{"compound": "SnPbSi2Ge4", "space_group": "I-4", "method": "DFT-PBEsol", "remark": "doubtful: it includes the strain energy of another functional's geometry", "heat of formation [eV per atom]": 0.10}
{"compound": "MoPBr", "space_group": "P6₃mc", "system": "2D sheet, thickness of 2 layers", "method": "HSE03", "remark": "doubtful: the step to a band edge, which was taken from another method's bands, may not hold here", "calculated energy band gap [eV]": 0.00}